Computed values

compound  space group  functional  density [g/cm³]  mean distance to the nearest neighbour [Å]  lattice constant a [Å]  lattice constant c [Å]  mean distance from the Hf site to its first shell of neighbours [Å]
tetragonal Ba$_{2}$Hf$_{2}$N$_{3}$F$_{3}$  P4mm, #99  PBE  6.938  2.238  4.262  9.625  2.122